Computed values

We ran RPBE//r²SCAN+rVV10 on a neutral Bi atom on Si's site in clean Si(001) 2×1 surface, four-dimer cell (1.18 nm² cell) (remark: r2SCAN+rVV10 missed its lab check; includes a rearrangement of the surface) and found that its E(layer 3, under a dimer row) − E(layer 9) is -0.34 eV and its energy of the atom in the fourth layer under a dimer row relative to the ninth layer is -0.42 eV.

We ran rev-vdW-DF2//r²SCAN+rVV10 on a neutral Te atom on Si's site in clean Si(001)-2x1 with its in-plane lattice constant changed by −3.0% (2.22 nm² cell) (remark: r2SCAN+rVV10 missed its lab check; includes a rearrangement of the surface; its electronic state is in doubt; may include the trapping of the dopant's carrier) and found that its E(layer 3, under a dimer row) − E(layer 9) is -0.77 eV.